Calculations on Sc$_4$GaN$_5$ (space group I4/mmm) with PET-OMAD-S (machine-learned potential) yield an atomic volume of 10.9 Å³/atom.
Calculations on Pt$_3$Pd$_3$GeSi$_2$ (space group P$\bar{6}$2m) (+3.6% (0001) biaxial strain, out-of-plane dimension fixed) with r2SCAN yield a calculated band gap of 0.00 eV.
With rev-vdW-DF2, we obtain for ZrTa2C3 (space group P-3m1) an electronic density of states near the Fermi level (within about 0.4 eV) of 0.285 states/eV per atom.
Calculations on Na$_2$NiO$_2$ (space group Immm) with optB88-vdW (remark: doubtful: it includes the strain energy of another functional's geometry) yield an E$_{form}$ of -1.43 eV/atom.
With r2SCAN, we obtain for Sc2GaAlO6 (space group Cm) an E$_{form}$ of -3.17 eV/atom.
Calculations on TaW2MoN4 (space group Amm2) with r2SCAN yield an electronic density of states near the Fermi level (within about 0.2 eV) of 0.422 states/eV per atom.
Calculations on SnSi$_3$O$_8$ (space group C2/m) (chemically ordered, C2/m) with r2SCAN+D3(BJ) (remark: doubtful: it includes the strain energy of another functional's geometry) yield a relative energy E$_{rel}$ (reference: P2/m ordering) of -9.229 meV/atom.
With PET-OMat-S (machine-learned potential), we obtain for Ru$_2$Al$_9$ (space group P2$_1$/c) (at 1.5 GPa) an atomic volume of 16.2 Å³/atom.